First-principles data

(101)-oriented Ni$_{4}$Au$_{3}$ surface [No. 139], 8.2-Å-thick slab by r²SCAN+rVV10 -> magnetic moment 0.4 μB/atom
Fe3Ni5 [Cmmm] by DFT-LDA -> magnetic moment 1.4 μB/atom
Fe$_{6}$Co$_{2}$PdPtNi$_{2}$ [No. 8] by GAM -> magnetic moment 1.9 μB/atom
MoCr3Rh4 [I4/mmm], (100) surface, 9.3 Å film by r²SCAN (remark: not the ground state; doubtful) -> magnetic moment 1.1 μB/atom
TaCrB$_{4}$ [No. 191] by TM -> magnetic moment 0.3 μB/atom
MoW3Co2Ni8Cu2 [I4/mmm] by GGA-PBEsol -> magnetic moment 0.0 μB/atom
Tl$_{4}$Cr$_{2}$F$_{2}$I$_{3}$Cl$_{3}$ [No. 5] by HSE -> magnetic moment 0.6 μB/atom
(100)-oriented Rb$_{2}$NiBr$_{5}$ surface [No. 107], 7.4-Å-thick slab by HSE -> magnetic moment 0.1 μB/atom